DFT results

Zr3TiSb4 (No. 156)
functional: DFT (PBEsol)
V/N: 23.3 Å^3/atom